First-principles data

According to one-shot HSE06 on r2SCAN+rVV10 orbitals and geometries, an m-ZrO2 (111) slab in vacuum (P21/c, 5 cation layers) (HF adsorbed on both faces, 1 per 49 Å² on each) (remark: not checked against measurements; sensitive to the arrangement of H) has a Δ(E_vac − E_VBM) relative to the bare film (bulk VBM, mean of the two faces) of 0.45 eV.
According to one-shot HSE06 on r2SCAN+rVV10 orbitals and geometries, a free-standing (001) film of 4 cation layers cut from tetragonal (P42/nmc) Hf0.5Zr0.5O2 (indexed on a 3.6 × 3.6 × 5.2 Å cell, Hf and Zr in alternate planes, with 2 H2O taken up on each face per 26 Å² cell) (remark: not checked against measurements; it may have no barrier to the lower form; sensitive to the arrangement of H; only metastable) has a Δ(E_vac − E_VBM) relative to the bare film (bulk VBM, mean of the two faces) of -2.35 eV.